Computed values

Formula	Space group	Functional	Result
Sc4Co3Au	P4/mmm	DFT (r2SCAN)	mean atoms-in-molecules (AIM) charge on Sc 1.47 e; mean atoms-in-molecules (AIM) charge on Co -1.47 e; mean atoms-in-molecules (AIM) charge on Au -1.47 e
rubidium tetrathiophosphate	No. 62	r²SCAN+rVV10	mean atoms-in-molecules (AIM) charge on Rb 0.82 e; mean atoms-in-molecules (AIM) charge on P 1.59 e; mean atoms-in-molecules (AIM) charge on S -1.01 e
Cs₂SrCaI₆	No. 225	r²SCAN+rVV10	mean atoms-in-molecules (AIM) charge on Cs 0.88 e; mean atoms-in-molecules (AIM) charge on Sr 1.52 e; mean atoms-in-molecules (AIM) charge on Ca 1.51 e; mean atoms-in-molecules (AIM) charge on I -0.80 e
Zr₂CoAs	No. 38	DFT (r2SCAN)	mean atoms-in-molecules (AIM) charge on Zr 1.42 e; mean atoms-in-molecules (AIM) charge on Co -1.19 e; mean atoms-in-molecules (AIM) charge on As -1.64 e
SrLa₂PtO₆	No. 14	DFT (r2SCAN)	mean atoms-in-molecules (AIM) charge on Sr 1.56 e; mean atoms-in-molecules (AIM) charge on La 2.13 e; mean atoms-in-molecules (AIM) charge on Pt 1.57 e; mean atoms-in-molecules (AIM) charge on O -1.23 e
Sc₆AgGa₃	No. 11	DFT (r2SCAN)	mean atoms-in-molecules (AIM) charge on Sc 1.29 e; mean atoms-in-molecules (AIM) charge on Ag -2.11 e; mean atoms-in-molecules (AIM) charge on Ga -1.88 e
Gd3Co2Ge3	Cmcm	DFT (r2SCAN)	mean atoms-in-molecules (AIM) charge on Gd 1.44 e; mean atoms-in-molecules (AIM) charge on Co -0.44 e; mean atoms-in-molecules (AIM) charge on Ge -1.15 e
C8H4Cl12CuN6	P-1	r²SCAN+rVV10	mean atoms-in-molecules (AIM) charge on Cu 1.11 e; mean atoms-in-molecules (AIM) charge on C 0.87 e; mean atoms-in-molecules (AIM) charge on N -1.29 e; mean atoms-in-molecules (AIM) charge on H 0.42 e; mean atoms-in-molecules (AIM) charge on Cl -0.16 e
CaFePoO₆	No. 163	r²SCAN+U	mean atoms-in-molecules (AIM) charge on Ca 1.68 e; mean atoms-in-molecules (AIM) charge on Fe 1.98 e; mean atoms-in-molecules (AIM) charge on Po 2.99 e; mean atoms-in-molecules (AIM) charge on O -1.11 e
LaTi₄S₈	No. 166	DFT (r2SCAN)	mean atoms-in-molecules (AIM) charge on La 1.94 e; mean atoms-in-molecules (AIM) charge on Ti 1.77 e; mean atoms-in-molecules (AIM) charge on S -1.13 e
Y₃Mg₃Zn₈	No. 71	DFT (r2SCAN)	mean atoms-in-molecules (AIM) charge on Y 1.60 e; mean atoms-in-molecules (AIM) charge on Mg 1.10 e; mean atoms-in-molecules (AIM) charge on Zn -1.01 e
LaNiGa₂Al₄	No. 123	DFT (r2SCAN)	mean atoms-in-molecules (AIM) charge on La 1.39 e; mean atoms-in-molecules (AIM) charge on Ni -3.42 e; mean atoms-in-molecules (AIM) charge on Ga -1.81 e; mean atoms-in-molecules (AIM) charge on Al 1.41 e
La₄Te₂S₃	No. 64	r²SCAN+rVV10	mean atoms-in-molecules (AIM) charge on La 1.66 e; mean atoms-in-molecules (AIM) charge on Te -1.20 e; mean atoms-in-molecules (AIM) charge on S -1.41 e
GaSbO₃	No. 148	r²SCAN+rVV10	mean atoms-in-molecules (AIM) charge on Ga 2.04 e; mean atoms-in-molecules (AIM) charge on Sb 1.90 e; mean atoms-in-molecules (AIM) charge on O -1.31 e
BaCu₂(PO₄)₂	No. 2	r²SCAN+U	mean atoms-in-molecules (AIM) charge on Ba 1.71 e; mean atoms-in-molecules (AIM) charge on Cu 1.30 e; mean atoms-in-molecules (AIM) charge on P 3.86 e; mean atoms-in-molecules (AIM) charge on O -1.50 e
Cs₂Na₂NpTe₄	No. 12	r²SCAN+rVV10	mean atoms-in-molecules (AIM) charge on Cs 0.77 e; mean atoms-in-molecules (AIM) charge on Na 0.80 e; mean atoms-in-molecules (AIM) charge on Np 1.74 e; mean atoms-in-molecules (AIM) charge on Te -1.22 e
Ca₅Cu₃	No. 140	DFT (r2SCAN)	mean atoms-in-molecules (AIM) charge on Ca 1.21 e; mean atoms-in-molecules (AIM) charge on Cu -2.00 e
FeGa₂Se₄	No. 111	DFT (r2SCAN)	mean atoms-in-molecules (AIM) charge on Fe 0.95 e; mean atoms-in-molecules (AIM) charge on Ga 1.07 e; mean atoms-in-molecules (AIM) charge on Se -0.77 e
strontium yttrium oxide	No. 62	DFT (r2SCAN)	mean atoms-in-molecules (AIM) charge on Sr 1.57 e; mean atoms-in-molecules (AIM) charge on Y 2.18 e; mean atoms-in-molecules (AIM) charge on O -1.48 e
TmAgSi	No. 189	DFT (r2SCAN)	mean atoms-in-molecules (AIM) charge on Tm 1.60 e; mean atoms-in-molecules (AIM) charge on Ag -0.52 e; mean atoms-in-molecules (AIM) charge on Si -1.08 e
Sc₈Rh₂Al	No. 44	DFT (r2SCAN)	mean atoms-in-molecules (AIM) charge on Sc 1.26 e; mean atoms-in-molecules (AIM) charge on Rh -3.65 e; mean atoms-in-molecules (AIM) charge on Al -2.76 e
Y₆FeSi₂S₁₄	No. 143	DFT (r2SCAN)	mean atoms-in-molecules (AIM) charge on Y 2.05 e; mean atoms-in-molecules (AIM) charge on Fe 1.09 e; mean atoms-in-molecules (AIM) charge on Si 2.72 e; mean atoms-in-molecules (AIM) charge on S -1.34 e
Ni₂Ga₂Si	No. 164	DFT (r2SCAN)	mean atoms-in-molecules (AIM) charge on Ni -0.51 e; mean atoms-in-molecules (AIM) charge on Ga 0.38 e; mean atoms-in-molecules (AIM) charge on Si 0.27 e
Sc3CSb	Pm-3m	DFT (r2SCAN)	mean atoms-in-molecules (AIM) charge on Sc 1.49 e; mean atoms-in-molecules (AIM) charge on C -2.38 e; mean atoms-in-molecules (AIM) charge on Sb -2.10 e
Rh2CuIn	P4/mmm	DFT (r2SCAN)	mean atoms-in-molecules (AIM) charge on Rh -0.45 e; mean atoms-in-molecules (AIM) charge on Cu 0.19 e; mean atoms-in-molecules (AIM) charge on In 0.71 e
Ag3V4S8	Cm	DFT (r2SCAN)	mean atoms-in-molecules (AIM) charge on Ag 0.45 e; mean atoms-in-molecules (AIM) charge on V 1.53 e; mean atoms-in-molecules (AIM) charge on S -0.93 e
La₃PdPt₂Sn₃	No. 189	DFT (r2SCAN)	mean atoms-in-molecules (AIM) charge on La 1.51 e; mean atoms-in-molecules (AIM) charge on Pd -0.95 e; mean atoms-in-molecules (AIM) charge on Pt -1.56 e; mean atoms-in-molecules (AIM) charge on Sn -0.16 e
NbWMo	Fmm2	DFT (r2SCAN)	mean atoms-in-molecules (AIM) charge on Nb 0.44 e; mean atoms-in-molecules (AIM) charge on W -0.30 e; mean atoms-in-molecules (AIM) charge on Mo -0.14 e
chrome carbide	No. 167	DFT (r2SCAN)	mean atoms-in-molecules (AIM) charge on Cr 1.07 e; mean atoms-in-molecules (AIM) charge on C -1.61 e
C₂H₈Br₂N₂Zn	No. 46	r²SCAN+rVV10	mean atoms-in-molecules (AIM) charge on N -1.16 e; mean atoms-in-molecules (AIM) charge on H 0.23 e; mean atoms-in-molecules (AIM) charge on Zn 1.10 e; mean atoms-in-molecules (AIM) charge on C 0.33 e; mean atoms-in-molecules (AIM) charge on Br -0.64 e
HfCrGe	No. 189	DFT (r2SCAN)	mean atoms-in-molecules (AIM) charge on Hf 1.41 e; mean atoms-in-molecules (AIM) charge on Cr 0.24 e; mean atoms-in-molecules (AIM) charge on Ge -1.65 e
B2 HfPt	Pm-3m	DFT (r2SCAN)	mean atoms-in-molecules (AIM) charge on Hf 1.79 e; mean atoms-in-molecules (AIM) charge on Pt -1.79 e